Compound; Space group; Case; Theory; Result
ordered Zr0.25Ti0.75V2; P3m1; iron replacing vanadium (site 1 of 4), on 1 of 24 sublattice sites; HSE; ΔE_sub -0.12 eV
Ga6Nb10C; P-31m; tin replacing gallium, on 1 of 12 sublattice sites; r²SCAN+SOC; average DOS within approximately ±0.4 eV of the Fermi level 0.486 states/eV per atom
TaZr2Ge2(100) surface; P4/mbm; t_film = 10.4 Å; r²SCAN; average DOS within approximately ±0.2 eV of the Fermi level 0.750 states/eV per atom
AuIrBa2Ge; P4/nmm; -; PET-MAD-S 1.6 (machine-learned potential); formation energy -0.66 eV/atom